Simulation summary

At the r²SCAN+rVV10 level, the band of the skeletal bend at Si bonded to three C and O (mixed with the rock of CH3 bonded to Si; one mode per cell) at the reacting site after the step O-H* + SiMe3(NMe2) → O-SiMe3* + HNMe2 on hydroxylated monoclinic HfO2(001), with 7.6 bridging OH per nm² (1.1 nm² cell) (remark: not checked against measurements; the product may have lower forms; less sure, as it couples to atoms that were held) shows an out-of-plane IR intensity per cell of 0.4 km/mol.
At the PBEsol level, the band of the bend of OH bonded to Si (the higher in wavenumber of 2 such; 3 modes per cell) at the reacting site after the step O-H* + HfCl4 → O-HfCl3* + HCl on α-quartz SiO2(0001) covered with geminal silanols at a density of 9.7 nm⁻² (1.4 nm² cell) (remark: not checked against measurements; the product may have lower forms; rough, from few k-points) shows an in-plane IR intensity per cell (x + y) of 180 km/mol.